[r²SCAN+rVV10] a free-standing (001) film of 6 cation layers cut from monoclinic (P21/c) HfO2, at +1.5% biaxial strain, bare (remark: not checked against measurements; the k-mesh can miss a band edge): E_ea relative to the bulk conduction-band edge (mean of both sides) = 3.15 eV
[r²SCAN+rVV10] a free-standing (001) film of 6 cation layers cut from anatase (I41/amd) TiO2, bare (remark: not checked against measurements; the k-mesh can miss a band edge): E_ea relative to the bulk conduction-band edge (mean of both sides) = 4.68 eV